TaNbW2S8, sheet
functional: r²SCAN
remark: doubtful: it includes the strain energy of another functional's geometry
energy of mixing from NbWS4 and TaWS4 as such sheets: -0.447 meV/atom